Calculated properties

- KSiF₅ (R3m, rhombohedral): DFT-r2SCAN enthalpy of formation -3.4 eV per atom
- ZnGa2TeS3 (P1): DFT-r2SCAN enthalpy of formation -0.8 eV per atom
- InMgY₃CaSe₈ (Pmn2₁, orthorhombic): r²SCAN+rVV10 enthalpy of formation -1.8 eV per atom
- W₂Te₂SeS (P1̄, triclinic): r²SCAN+rVV10 enthalpy of formation -0.4 eV per atom